Computed values

| formula | system | method | remark | thermochemical threshold energy at 0 K [eV] |
|---|---|---|---|---|
| gas-phase dissociative ionization e⁻ + AlMe2(NMe3) → AlMe(NMe3)⁺ + CH3 + 2 e⁻ | - | PBE0-D3(BJ)//ωB97X-D3(BJ) | not checked against measurements | 8.22 |
| reaction ZrHCl(g) + e⁻ → ZrH⁺(g) + Cl⁻(g) + e⁻ | - | CCSD(T)//ωB97X-D3(BJ) | not checked against measurements | 8.34 |
| the gas-phase ion-pair formation e⁻ + SiF2ClI → SiFClI⁺ + F⁻ + e⁻ | - | ωB97M-V//ωB97X-D3(BJ) | not checked against measurements | 11.03 |
| the gas-phase dissociative electron attachment e⁻ + C2F3 → C2F2⁻ + F | parent molecule: trifluorovinyl radical | r²SCAN-D4//ωB97X-D3(BJ) | not checked against measurements | 2.70 |